First-principles data

compound, symmetry, method, result
Mn₂ZnC, "P6₃/mmc, #194", DFT (r2SCAN), G 98 GPa; E-modulus 239 GPa
Bi₂ZnFeTe₅, "C2/m, #12", r²SCAN+rVV10, largest local moment 3.24 μB; saturation magnetization 0.00 T; abs(P(EF)) 0.00 %; energy by which FM order is favored over the best competing order -143 meV per magnetic atom
LiMgCdAlTe₄, "I4̄, #82", r²SCAN+rVV10, bulk modulus 36 GPa
BiSc₂AlTe₅, "Pm, #6", r²SCAN+rVV10, D_calc 5.44 g/cm³; energy relative to competing phases 55 meV per atom; cohesive energy per atom 3.95 eV per atom